formula, case, method, remark, result
clean Cu(111), "reaction C2H5S* → C2H5* + S* at a full inhibitor layer of ethanethiol (bound by EtSH → C2H5S* + ½ H2; 6.1 per nm²), 1.48 nm² cell", transition-state theory on optB88-vdW//r²SCAN+rVV10, "r2SCAN+rVV10 missed its lab check on layers' densities and losses; a higher saddle may lie on the way; a surface atom is also pulled from its site; the product can fall back, so it assumes a further step that takes 1 s; the products may lie far above their lowest places", "log₁₀ of the net reaction rate per surface site (s⁻¹) at 150 °C, side reactions ignored -5.2; log₁₀ of the net reaction rate per surface site (s⁻¹) at 250 °C, side reactions ignored -4.2; log₁₀ of the net reaction rate per surface site (s⁻¹) at 350 °C, side reactions ignored -3.5; log₁₀ of the net reaction rate per surface site (s⁻¹) at 450 °C, side reactions ignored -3.1"
methylated a-SiO₂ (SiOCH model) with 2.8 Si-CH₃ and 1.4 OH per nm², "reaction [C4H12NSi]* + Ru(dmbd)(CO)3 → [C4H12NSi]Ru(dmbd)(CO)2* + CO (Ru(dmbd)(CO)3 = tricarbonyl(2,3-dimethylbutadiene)ruthenium) at a full inhibitor layer of bis(dimethylamino)dimethylsilane (bound by SiMe2(NMe2)2 + H* → SiC4H12N* + C2H7N; 0.7 per nm²), 1.45 nm² cell, gas at 10 Pa", transition-state theory on ωB97M-V//r²SCAN+rVV10, not checked against measurements; an unconfirmed saddle; one patch of a glass that a learned potential made; the slab may have a lower form; with estimated vibrations, "log₁₀ of the net reaction rate per surface site (s⁻¹) at 150 °C, side reactions ignored -17.1; log₁₀ of the net reaction rate per surface site (s⁻¹) at 250 °C, side reactions ignored -14.4; log₁₀ of the net reaction rate per surface site (s⁻¹) at 350 °C, side reactions ignored -12.5"
amorphous Si₃N₄ surface with 4.3 NH₂ nm⁻² and 4.3 NH nm⁻², "reaction [C4H7O2]* + Hf(NMe2)4 → NMe2* + [C4H7O2]Hf(NMe2)3 (Hf(NMe2)4 = tetrakis(dimethylamido)hafnium) at a full inhibitor layer of butanoic acid (bound by nPrCOOH + NH2* → C4H7O2* + NH3; 4.3 per nm²), 1.16 nm² cell, gas at 10 Pa", transition-state theory on optB88-vdW//r²SCAN+rVV10, "not checked against measurements; from a constrained structure, not a true saddle; its edge-sharing tetrahedra may be unusually reactive; one patch of a glass that a learned potential made; the final products' energy is unknown; the slab has a lower form; with estimated vibrations", "log₁₀ of the net reaction rate per surface site (s⁻¹) at 150 °C, side reactions ignored -54.0; log₁₀ of the net reaction rate per surface site (s⁻¹) at 250 °C, side reactions ignored -45.0; log₁₀ of the net reaction rate per surface site (s⁻¹) at 350 °C, side reactions ignored -38.8"
"Si0.5Ge0.5(100)-(2×1), with one Cl on each dimer atom", "reaction SiH4 → SiH3* + H* (opening one of the surface's Si-Ge bonds), 1.22 nm² cell, gas at 10 Pa", transition-state theory on optB88-vdW//r²SCAN+rVV10, "r2SCAN+rVV10 missed its lab check on sticking probabilities; one random arrangement of the alloy; the product can fall back, so it assumes a further step that takes 1 s; with estimated vibrations", "log₁₀ of the net reaction rate per surface site (s⁻¹) at 150 °C, side reactions ignored -18.7; log₁₀ of the net reaction rate per surface site (s⁻¹) at 250 °C, side reactions ignored -16.0; log₁₀ of the net reaction rate per surface site (s⁻¹) at 350 °C, side reactions ignored -15.3; log₁₀ of the net reaction rate per surface site (s⁻¹) at 450 °C, side reactions ignored -14.9"
clean Mo(110), "reaction Hacac → acac* + H* (by O-H scission; Hacac = acetylacetone (enol)), 1.12 nm² cell, gas at 10 Pa", transition-state theory on r²SCAN+rVV10, this method missed its lab check on sticking probabilities; with estimated vibrations, "log₁₀ of the net reaction rate per surface site (s⁻¹) at 150 °C, side reactions ignored 4.4; log₁₀ of the net reaction rate per surface site (s⁻¹) at 250 °C, side reactions ignored 4.4; log₁₀ of the net reaction rate per surface site (s⁻¹) at 350 °C, side reactions ignored 4.3; log₁₀ of the net reaction rate per surface site (s⁻¹) at 450 °C, side reactions ignored 4.3"
bare W(110), "reaction Hf(NMe2)4 → C8H23HfN4* + H* (by C-H scission; Hf(NMe2)4 = tetrakis(dimethylamido)hafnium) at a full inhibitor layer of iodoethane (bound by EtI → C2H4* + I* + ½ H2; 2.7 per nm²), less one molecule per cell,, 1.48 nm² cell, gas at 10 Pa", transition-state theory on rev-vdW-DF2//r²SCAN+rVV10, "not checked against measurements; assumes that the H is carried off; the inhibitors move aside, over an unknown barrier; the reference layer relaxed to a lower form; with estimated vibrations", "log₁₀ of the net reaction rate per surface site (s⁻¹) at 150 °C, side reactions ignored -5.5; log₁₀ of the net reaction rate per surface site (s⁻¹) at 250 °C, side reactions ignored -5.7; log₁₀ of the net reaction rate per surface site (s⁻¹) at 350 °C, side reactions ignored -5.9"
amorphous Al2O3 with 7.2 OH per nm², "reaction MoCl5 → MoCl4* + Cl* at a full inhibitor layer of bis(dimethylamino)dimethylsilane (bound by SiMe2(NMe2)2 + H* → SiC4H12N* + C2H7N; 1.8 per nm²), less one molecule per cell,, 1.11 nm² cell, gas at 10 Pa", transition-state theory on r²SCAN+rVV10, "not checked against measurements; one patch of a glass that a learned potential made; the product can fall back, so it assumes a further step that takes 1 s; the slab has a lower form; with estimated vibrations", "log₁₀ of the net reaction rate per surface site (s⁻¹) at 250 °C, side reactions ignored -3.4; log₁₀ of the net reaction rate per surface site (s⁻¹) at 400 °C, side reactions ignored -3.6; log₁₀ of the net reaction rate per surface site (s⁻¹) at 550 °C, side reactions ignored -5.4"
O-terminated TiN(111) with 1 ML O on the sites of the next N layer and H on 1/3 of the O atoms, "reaction O-H* + HfCl4 → O-HfCl3* + HCl at a full inhibitor layer of trimethoxy(propyl)silane (bound by Si(nPr)(OMe)3 + H* → SiC5H13O2* + CH4O; 1.8 per nm²), less one molecule per cell,, 1.62 nm² cell, gas at 10 Pa", transition-state theory on r²SCAN+rVV10, not checked against measurements; with estimated vibrations, "log₁₀ of the net reaction rate per surface site (s⁻¹) at 150 °C, side reactions ignored 4.1; log₁₀ of the net reaction rate per surface site (s⁻¹) at 250 °C, side reactions ignored 4.1; log₁₀ of the net reaction rate per surface site (s⁻¹) at 350 °C, side reactions ignored 4.1"
"Cu₂O(100) surface bearing 5.6 bridging OH groups per nm², representing the native oxide of copper", "reaction C5H7O2* + H2 → Hacac + H* at a full inhibitor layer of acetylacetone (enol) (bound by Hacac + OH* → C5H7O2* + H2O; 2.8 per nm²), 1.43 nm² cell, gas at 10 Pa", transition-state theory on r²SCAN+rVV10, this method missed its lab check on layers' densities and losses; a higher saddle may lie on the way, "log₁₀ of the net reaction rate per surface site (s⁻¹) at 150 °C, side reactions ignored -9.2; log₁₀ of the net reaction rate per surface site (s⁻¹) at 250 °C, side reactions ignored -6.9; log₁₀ of the net reaction rate per surface site (s⁻¹) at 350 °C, side reactions ignored -5.3; log₁₀ of the net reaction rate per surface site (s⁻¹) at 450 °C, side reactions ignored -4.2"
bare Ru(0001), "reaction [C2H3O2]* + HfCp(OMe)3 → OMe* + [C2H3O2]Hf(C5H5)(OMe)2* (HfCp(OMe)3 = (cyclopentadienyl)trimethoxohafnium) at a full inhibitor layer of acetic acid (bound by AcOH → C2H3O2* + ½ H2; 7.6 per nm²), less one molecule per cell,, 1.57 nm² cell, gas at 10 Pa", transition-state theory on r²SCAN+rVV10, "not checked against measurements; from a constrained structure, not a true saddle; the product can fall back, so it assumes a further step that takes 1 s; with estimated vibrations", "log₁₀ of the net reaction rate per surface site (s⁻¹) at 150 °C, side reactions ignored -15.7; log₁₀ of the net reaction rate per surface site (s⁻¹) at 250 °C, side reactions ignored -16.4; log₁₀ of the net reaction rate per surface site (s⁻¹) at 350 °C, side reactions ignored -16.9"
"amorphous MoO₃ with an OH density of 4.1 nm⁻², as a model of native Mo oxide", "reaction O-H* + HfCl4 → O-HfCl3* + HCl at a full inhibitor layer of (dimethylamino)trimethylsilane (bound by SiMe3(NMe2) + H* → SiC3H9* + C2H7N; 2.7 per nm²), 1.46 nm² cell, gas at 10 Pa", transition-state theory on optB88-vdW//r²SCAN+rVV10, "not checked against measurements; a surface atom is drawn up, over an unknown barrier; from a constrained structure, not a true saddle; one patch of a glass that a learned potential made; the products lie above the transition state; with estimated vibrations", "log₁₀ of the net reaction rate per surface site (s⁻¹) at 150 °C, side reactions ignored 1.2; log₁₀ of the net reaction rate per surface site (s⁻¹) at 250 °C, side reactions ignored 1.5; log₁₀ of the net reaction rate per surface site (s⁻¹) at 350 °C, side reactions ignored 1.7"
amorphous HfO₂ with 6.7 OH per 100 Å² of surface, "reaction HfCl4 → HfCl3* + Cl* at a full inhibitor layer of (dimethylamino)trimethylsilane (bound by SiMe3(NMe2) + H* → SiC3H9* + C2H7N; 2.5 per nm²), 1.19 nm² cell, gas at 10 Pa", transition-state theory on r²SCAN+rVV10, "not checked against measurements; a higher saddle may lie on the way; from a constrained structure, not a true saddle; one patch of a glass that a learned potential made; the product can fall back, so it assumes a further step that takes 1 s; with estimated vibrations", "log₁₀ of the net reaction rate per surface site (s⁻¹) at 150 °C, side reactions ignored 2.4; log₁₀ of the net reaction rate per surface site (s⁻¹) at 250 °C, side reactions ignored -0.2; log₁₀ of the net reaction rate per surface site (s⁻¹) at 350 °C, side reactions ignored -2.3"
amorphous Ta₂O₅ with 4.7 OH per 100 Å² of surface, "reaction BuPO3H2 → O2P(OH)Bu* + H* (by O-H scission; BuPO3H2 = butylphosphonic acid), 1.27 nm² cell, gas at 10 Pa", transition-state theory on rev-vdW-DF2//r²SCAN+rVV10, "this method missed its lab check on sticking probabilities; one patch of a glass that a learned potential made; the product can fall back, so it assumes a further step that takes 1 s; the slab has a lower form; with estimated vibrations", "log₁₀ of the net reaction rate per surface site (s⁻¹) at 150 °C, side reactions ignored -2.9; log₁₀ of the net reaction rate per surface site (s⁻¹) at 250 °C, side reactions ignored -2.2; log₁₀ of the net reaction rate per surface site (s⁻¹) at 350 °C, side reactions ignored -2.7; log₁₀ of the net reaction rate per surface site (s⁻¹) at 450 °C, side reactions ignored -4.5"
OH-terminated a-WO₃ (4.1 OH/nm²) as a model for tungsten native oxide, "reaction O-H* + Hf(NMe2)4 → O-Hf(NMe2)3* + HNMe2 (Hf(NMe2)4 = tetrakis(dimethylamido)hafnium) at a full inhibitor layer of (dimethylamino)trimethylsilane (bound by SiMe3(NMe2) + H* → SiC3H9* + C2H7N; 2.7 per nm²), 1.46 nm² cell, gas at 10 Pa", transition-state theory on HSE06-D3(BJ)//r²SCAN+rVV10, "not checked against measurements; a surface atom is drawn up, over an unknown barrier; from a constrained structure, not a true saddle; one patch of a glass that a learned potential made; the true top may be higher; with estimated vibrations", "log₁₀ of the net reaction rate per surface site (s⁻¹) at 150 °C, side reactions ignored -32.3; log₁₀ of the net reaction rate per surface site (s⁻¹) at 250 °C, side reactions ignored -27.2; log₁₀ of the net reaction rate per surface site (s⁻¹) at 350 °C, side reactions ignored -23.6"
"hydroxylated monoclinic ZrO2(-111), with 4.5 bridging OH per nm²", "reaction Ru(tmm)(CO)3 → RuC7H6O3* (in which its C bonds to the surface's O; Ru(tmm)(CO)3 = tricarbonyl(trimethylenemethane)ruthenium), 1.33 nm² cell, gas at 10 Pa", transition-state theory on optB88-vdW//r²SCAN+rVV10, "r2SCAN+rVV10 missed its lab check on sticking probabilities; the product can fall back, so it assumes a further step that takes 1 s; with estimated vibrations", "log₁₀ of the net reaction rate per surface site (s⁻¹) at 150 °C, side reactions ignored -8.7; log₁₀ of the net reaction rate per surface site (s⁻¹) at 250 °C, side reactions ignored -9.8; log₁₀ of the net reaction rate per surface site (s⁻¹) at 350 °C, side reactions ignored -10.5; log₁₀ of the net reaction rate per surface site (s⁻¹) at 450 °C, side reactions ignored -10.9"
clean C54-TiSi₂(001) surface, "reaction Ru(tmm)(CO)3 → Ru(tmm)(CO)2* + CO* (with further changes of bonds; Ru(tmm)(CO)3 = tricarbonyl(trimethylenemethane)ruthenium), 1.57 nm² cell, gas at 10 Pa", transition-state theory on r²SCAN+rVV10, this method missed its lab check on sticking probabilities; a higher saddle may lie on the way; other bonds change too; the slab has a lower form; with estimated vibrations, "log₁₀ of the net reaction rate per surface site (s⁻¹) at 150 °C, side reactions ignored 4.2; log₁₀ of the net reaction rate per surface site (s⁻¹) at 250 °C, side reactions ignored 4.2; log₁₀ of the net reaction rate per surface site (s⁻¹) at 350 °C, side reactions ignored 4.1; log₁₀ of the net reaction rate per surface site (s⁻¹) at 450 °C, side reactions ignored 4.1"
amorphous TiO2 with 4.1 OH per nm², "reaction O-H* + MoO2Cl2 → O-MoO2Cl* + HCl at a full inhibitor layer of butylphosphonic acid (bound by BuPO3H2 + OH* → PC4H10O3* + H2O; 3.4 per nm²), less one molecule per cell,, 1.46 nm² cell, gas at 10 Pa", transition-state theory on r²SCAN+rVV10, not checked against measurements; a lower path may exist; an unconfirmed saddle; one patch of a glass that a learned potential made; the reference layer relaxed to a lower form; the separated products may be too high; with estimated vibrations, "log₁₀ of the net reaction rate per surface site (s⁻¹) at 250 °C, side reactions ignored -7.9; log₁₀ of the net reaction rate per surface site (s⁻¹) at 400 °C, side reactions ignored -5.7; log₁₀ of the net reaction rate per surface site (s⁻¹) at 550 °C, side reactions ignored -4.3"
"AlN(0001), with NH2 on three in four of the top Al atoms and NH3 on the rest", "reaction N-H* + Hf(NEtMe)4 → N-Hf(NEtMe)3* + HNEtMe (Hf(NEtMe)4 = tetrakis(ethylmethylamido)hafnium), 1.00 nm² cell, gas at 10 Pa", transition-state theory on r²SCAN+rVV10, this method missed its lab check on sticking probabilities; crowded by its periodic images; the polar slab has an unscreened field, "log₁₀ of the net reaction rate per surface site (s⁻¹) at 150 °C, side reactions ignored -4.8; log₁₀ of the net reaction rate per surface site (s⁻¹) at 250 °C, side reactions ignored -4.8; log₁₀ of the net reaction rate per surface site (s⁻¹) at 350 °C, side reactions ignored -4.8; log₁₀ of the net reaction rate per surface site (s⁻¹) at 450 °C, side reactions ignored -4.8"